methylated amorphous SiO₂ with 2.8 × 10¹⁴ Si-CH₃/cm² and 1.4 × 10¹⁴ OH/cm² (SiOCH model), reaction [C4H10O3P]* + Ru(PhEt)(Et-chd) → [C4H10O3P]Ru(PhEt)* + Et-chd (Ru(PhEt)(Et-chd) = (1-ethyl-1,4-cyclohexadiene)(ethylbenzene)ruthenium) at a full inhibitor layer of butylphosphonic acid (bound by BuPO3H2 + OH* → PC4H10O3* + H2O; 0.7 per nm²), 1.45 nm² slab cell, gas phase at 10 Pa
functional: transition-state theory on optB88-vdW//r2SCAN+rVV10
remark: not checked against measurements; from a constrained structure, not a true saddle; one patch of a glass that a learned potential made; the constraint may raise the top; the products lie above the transition state; the slab may have a lower form; with estimated vibrations
log10(r_net / s⁻¹) per site at 150 °C, competing reactions neglected: -27.6
log10(r_net / s⁻¹) per site at 250 °C, competing reactions neglected: -22.3
log10(r_net / s⁻¹) per site at 350 °C, competing reactions neglected: -18.7

a-Si₃N₄ slab terminated by NH₂ (4.3 nm⁻²) and NH (4.3 nm⁻²), reaction [C2H3O2]* + HfCp2Me2 → Me* + [C2H3O2]Hf(C5H5)2Me (HfCp2Me2 = bis(cyclopentadienyl)dimethylhafnium) at a full inhibitor layer of acetic acid (bound by AcOH + NH2* → C2H3O2* + NH3; 4.3 per nm²), less one molecule per cell,, 1.16 nm² slab cell, gas phase at 10 Pa
functional: transition-state theory on rev-vdW-DF2//r2SCAN+rVV10
remark: not checked against measurements; its edge-sharing tetrahedra may be unusually reactive; one patch of a glass that a learned potential made; the slab has a lower form; with estimated vibrations
log10(r_net / s⁻¹) per site at 150 °C, competing reactions neglected: -19.5
log10(r_net / s⁻¹) per site at 250 °C, competing reactions neglected: -16.4
log10(r_net / s⁻¹) per site at 350 °C, competing reactions neglected: -14.3

fluorine-functionalized amorphous Al₂O₃ at a coverage of 7.2 F/nm², reaction [C6H7N]* + MoO2Cl2 → [C6H7N]·MoO2Cl2 at a full inhibitor layer of aniline (bound by aniline → aniline*; 0.9 per nm²), 1.11 nm² slab cell, gas phase at 10 Pa
functional: transition-state theory on rev-vdW-DF2//r2SCAN+rVV10
remark: not checked against measurements; one patch of a glass that a learned potential made; the slab has a lower form; with estimated vibrations
log10(r_net / s⁻¹) per site at 250 °C, competing reactions neglected: -8.0
log10(r_net / s⁻¹) per site at 400 °C, competing reactions neglected: -5.4
log10(r_net / s⁻¹) per site at 550 °C, competing reactions neglected: -4.3

clean Ru(0001), reaction Ru(tmm)(CO)3 → Ru(tmm)(CO)2* + CO* (Ru(tmm)(CO)3 = tricarbonyl(trimethylenemethane)ruthenium) at a full inhibitor layer of 2,2,6,6-tetramethyl-3,5-heptanedione (enol) (bound by Hthd → C11H19O2* + ½ H2; 1.9 per nm²), less one molecule per cell,, 1.57 nm² slab cell, gas phase at 10 Pa
functional: transition-state theory on optB88-vdW//r2SCAN+rVV10
remark: not checked against measurements; the inhibitors move aside, over an unknown barrier; with estimated vibrations
log10(r_net / s⁻¹) per site at 150 °C, competing reactions neglected: 4.2
log10(r_net / s⁻¹) per site at 250 °C, competing reactions neglected: 4.2
log10(r_net / s⁻¹) per site at 350 °C, competing reactions neglected: 4.1

clean W(110), reaction MoCl5 → MoCl4* + Cl* at a full inhibitor layer of tris(dimethylamino)(methyl)silane (bound by SiMe(NMe2)3 → SiC5H15N2* + C2H6N*; 1.3 per nm²), less one molecule per cell,, 1.48 nm² slab cell, gas phase at 10 Pa
functional: transition-state theory on optB88-vdW//r2SCAN+rVV10
remark: not checked against measurements; other bonds change too; the product can fall back, so it assumes a further step that takes 1 s; with estimated vibrations
log10(r_net / s⁻¹) per site at 250 °C, competing reactions neglected: 1.3
log10(r_net / s⁻¹) per site at 400 °C, competing reactions neglected: 1.2
log10(r_net / s⁻¹) per site at 550 °C, competing reactions neglected: 1.2

amorphous HfO₂ surface bearing 6.7 OH groups per nm², reaction OH* + HexSH → C6H13S* + H2O (HexSH = hexanethiol), 1.19 nm² slab cell, gas phase at 10 Pa
functional: transition-state theory on rev-vdW-DF2//r2SCAN+rVV10
remark: this method missed its lab check on sticking probabilities; a higher saddle may lie on the way; an approximate top, which may be no true saddle; one patch of a glass that a learned potential made
log10(r_net / s⁻¹) per site at 150 °C, competing reactions neglected: 3.9
log10(r_net / s⁻¹) per site at 250 °C, competing reactions neglected: 3.6
log10(r_net / s⁻¹) per site at 350 °C, competing reactions neglected: 3.2
log10(r_net / s⁻¹) per site at 450 °C, competing reactions neglected: 2.8